Calculated properties

Formula, Space group, System, Theory, Remark, Result
tetragonal GeZrO3, "P4mm, tetragonal", -, r2SCAN, -, calculated VBM–CBM gap 1.66 eV
monoclinic SrCa2Te3, "C2/m, monoclinic", C2/m atomic arrangement, HSE06, -, calculated VBM–CBM gap 2.38 eV
Ti3Cr3C4, P3m1, -, HSE06, doubtful, mean atomic volume 11.6 A^3/atom
monoclinic NiPd5C2, "C2, monoclinic", -, r2SCAN-L, -, average DOS within approximately ±0.2 eV of the Fermi level 0.443 states/eV per atom